Simulation summary

Calculations on TiCo2Si6 (P-3m1) with TM yield a density of states within about 0.2 eV of the Fermi energy of 0.354 states/eV per atom.

With GGA-PBEsol, we obtain for NbV5 (P-3m1) (-2% uniaxial strain along [0001]) a density of states within about 0.2 eV of the Fermi energy of 1.567 states/eV per atom, a total energy per atom referenced to zero strain of 1.233 meV/atom and a uniaxial tensile stress (negative in compression) of -1.531 GPa.